Simulation summary

When a slab model of the monoclinic Hf$_{0.5}$Zr$_{0.5}$O$_{2}$ (011) surface (P21/c, free-standing, 8 cation layers) (alternating Hf and Zr planes, -1.5% biaxial strain, clean surfaces) is calculated with LDA on r2SCAN+rVV10 geometries (remark: not checked against measurements), the surface energy (mean of both faces, relative to the equally strained crystal) is 1.8 J/m2, the energy relative to the bulk monoclinic (P21/c) phase without strain is 522.1 meV per cation, the energy of the equally strained crystal that it was cut from relative to the bulk monoclinic (P21/c) phase without strain is -1.1 meV per cation and the magnitude of the difference between its faces' vacuum levels is 0.12 eV.